[r2SCAN] α-quartz SiO2 (P3221), C on Si's site next to Sn on Si's site, in its lowest form at each charge (remark: not checked against measurements): Ω_rel for q = +1 with E_F at the valence-band maximum = 0.0 Å^3, relaxation volume in charge state +1 with the Fermi level at the conduction band minimum = 14.9 Å^3
[rev-vdW-DF2//r2SCAN+rVV10] CrF3(01-12) at its fivefold site, reaction Cr(NMe2)2* + F* → Cr vacancy + CrF(NMe2)2(g) at a top Cr atom (originally bonded to 5 F), 1.27 nm² cell (remark: not checked against measurements; a state may be metastable; another spin state is close in energy; includes a rearrangement of the surface; its electronic state is in doubt): energy to desorb the etch product = 4.65 eV
[r2SCAN] Ti2CN (I41/amd), Ta migration by the interstitial mechanism, an ordered alloy (remark: not checked against measurements): diffusion barrier along [100] = 2.08 eV, upper limit on the migration energy for diffusion in all three dimensions = 2.85 eV, formation energy of the highest transition state for Ta migration, referenced to bulk Ta = 11.19 eV
[ωB97M-V//ωB97X-D3(BJ)] formation of ZrCl3 and GeH3Cl from ZrCl4 and GeH3 via gas-phase abstraction (remark: this method missed its lab check on transition metals' reaction enthalpies): molar reaction enthalpy Δ_rH at T = 298 K = 62.8 kJ mol⁻¹, ΔG_r at 1 bar and 100 °C = 57.9 kJ mol⁻¹, ΔG_r at 1 bar and 200 °C = 56.7 kJ mol⁻¹, ΔG_r at 1 bar and 300 °C = 55.6 kJ mol⁻¹, ΔG_r at 1 bar and 400 °C = 54.6 kJ mol⁻¹
[r2SCAN (VASP)] BP (F-43m, No. 216), lithium interstitial at a coherent twin boundary (CTB) lying on (111), a rotation twin, charge +1, relative to its lowest site in the bulk on the polar fault's lower-energy side (remark: not checked against measurements; uncertain by about 0.005 eV from the potential step across the fault): relative energy of the site coordinated by 4 P, 4.9 Å from the fault centre towards the anion-terminated face = 0.853 eV, relative energy of the site coordinated by 4 P, 7.5 Å from the fault centre towards the anion-terminated face = 0.854 eV
[LAK on r2SCAN geometries] amorphous ternary oxide containing gallium and zinc in a mole ratio of 1 to 1, O atom (bonded to 2 Ga and 1 Zn; 2.69 Å from the defect) at an O vacancy holding two H (charge 0; as two H on metals; the missing O was bonded to 2 Ga and 1 Zn; nearest metals Ga at 1.8 Å, Ga at 2.1 Å, Zn at 2.1 Å, Ga at 3.5 Å and Zn at 3.7 Å) (remark: such values missed their lab check; a learned potential made the glass): nuclear quadrupole coupling constant C_Q of ¹⁷O = 4.09 MHz
[r2SCAN] amorphous 3:2:1 indium-gallium-zinc oxide, O atom (bonded to 1 In, 1 Ga and 1 Zn; 3.24 Å from the defect) at an O vacancy (charge +2; the missing O was bonded to 2 In, 1 Ga and 1 Zn; nearest metals In at 2.5 Å, Zn at 2.5 Å, In at 2.6 Å, Ga at 3.1 Å and Ga at 3.1 Å) (remark: not checked against measurements; a learned potential made the glass; without the cell's charged background, about 0.2 eV higher per unit of positive charge; with the core hole its sign may differ): initial-state O 1s core-level shift (CLS) from the mean O binding energy in the defect-free film = -0.54 eV, O 1s BE shift (initial state only, same atom, defective minus pristine) = -0.11 eV
[HSE06 on r2SCAN geometries] amorphous ternary oxide containing indium and gallium in a mole ratio of 1 to 1, H atom (neighbours In at 1.82 Å (which has 5 O), In at 2.44 Å (5 O); nearest O at 2.49 and 2.55 Å) at an O vacancy holding one H (charge -1; as H on metal; the missing O was bonded to 3 In and 1 Ga; nearest metals In at 1.6 Å, Ga at 1.7 Å, In at 2.4 Å, In at 2.4 Å and Ga at 3.6 Å) (remark: such values missed their lab check, which had only other elements; a learned potential made the glass; metals trap two of the electrons, and in HSE06 such forms are almost never as stable as charge +1): nuclear quadrupole coupling constant C_Q of ²H = 0.046 MHz, EFG asymmetry parameter η = 0.18
[one-shot HSE06 on r2SCAN+rVV10 orbitals and geometries] a free-standing (010) film of 10 cation layers cut from θ (C2/m) Al2O3, indexed on a 11.8 × 2.9 × 5.6 Å cell, with 3 H2O taken up on each face per 64 Å² cell (remark: not checked against measurements; sensitive to the arrangement of H): ionisation energy change ΔIE from the bare film (bulk band-edge reference, two-face average) = -1.10 eV
[LAK on r2SCAN+rVV10 geometries] Sn-doped 2H-WSe2 (P63/mmc) with 4.17% of W sites substituted (6.7×10²⁰ cm⁻³), bulk layered crystal, periodic array of neutral dopants, at the undoped r2SCAN+rVV10 lattice, site symmetry -6m2, no spin-orbit coupling (remark: not checked against measurements; another form is close in energy, and other methods may prefer it): shift upon doping of the lowest component of the split minority-spin CBM = -0.094 eV, spectral weight w of the lowest-lying sublevel of the minority-spin conduction-band edge = 29 %, shift of the second-lowest minority-spin CBM-derived level upon doping = 0.037 eV, spectral weight of the second-lowest CBM-derived level (minority spin) = 34 %, doping shift of the third-lowest level of the split conduction-band edge in the minority-spin channel = 0.288 eV, minority-spin spectral weight of the third-lowest split conduction-band-edge level = 15 %
[RPBE on r2SCAN geometries] Ta4N3 (I4/mmm, No. 139), point defect Si_Ta, vacancy-ordered rock-salt structure, the lowest of the inequivalent sites (remark: not checked against measurements): solution energy of Si relative to bulk Si and bulk Ta = 2.04 eV
[r2SCAN] amorphous 2:3:1 indium-gallium-zinc oxide, O atom (bonded to 1 In and 2 Ga; to 1 In, 1 Ga and 1 Zn without the defect; 3.20 Å from the defect) at interstitial H (charge +1; as a hydroxyl; nearest metals Ga at 2.5 Å, In at 2.6 Å, Zn at 2.7 Å, In at 2.8 Å and Ga at 2.8 Å) (remark: such values missed their lab check; a learned potential made the glass): nuclear quadrupole coupling constant C_Q of ¹⁷O = 3.72 MHz, EFG asymmetry parameter η = 0.84
[rev-vdW-DF2//r2SCAN+rVV10] hydroxylated monoclinic ZrO2(001), with 7.5 bridging OH per nm², after replacing 1.9 OH per nm² by F, 1.07 nm² cell: vacuum level offset between the modified and unmodified surfaces (modified minus unmodified), referenced to the bulk-like region of the slab = 0.29 eV
[detailed balance with unit sticking on rev-vdW-DF2] Ir(111)-adsorbed BH2N(C(CH3)(NCH3))(CH3) (remark: this method missed its lab check on binding energies; a bond is so stretched that an adsorbate may be little more than its pieces; a lower, chelated state may have been missed; some starts fell apart, so it may be short-lived): desorption rate constant at 400 °C, log10(k/s⁻¹) = -1.2
[r2SCAN+rVV10] β-ZrF4(100) with one additional formula unit of ZrF4, reaction Zr* + 4 F* + 4 CF3COOH(g) → Zr(CF3COO)4(g) + 4 HF(g) at the added Zr atom (originally bonded to 6 F), 1.54 nm² cell (remark: this method missed its lab check on which materials etch): overall reaction energy per removed atom = 2.79 eV
[r2SCAN molecular dynamics] WSe2, recoiling Se atom, 2H polytype, bonded to 3 W, 150-atom cell at 0 K, at r2SCAN+rVV10's lattice, kicked about 3° off the line of one of its bonds, away from that neighbour, 98° from pointing at a bonded neighbour, 133° from the c axis, on a line that passes 2.3 Å from the Se atom 3.0 Å ahead, one trajectory after a recoil of 10.9 eV: primary knock-on atom (PKA) kinetic energy E_k at a simulation time of 7.4 fs = 10.22 eV, primary knock-on atom (PKA) kinetic energy E_k at a simulation time of 9.65 fs = 9.84 eV, primary knock-on atom (PKA) kinetic energy E_k at a simulation time of 14.29 fs = 8.96 eV, primary knock-on atom (PKA) kinetic energy E_k at a simulation time of 19.17 fs = 7.98 eV, primary knock-on atom (PKA) kinetic energy E_k at a simulation time of 27.08 fs = 6.45 eV, primary knock-on atom (PKA) kinetic energy E_k at a simulation time of 42.52 fs = 4.22 eV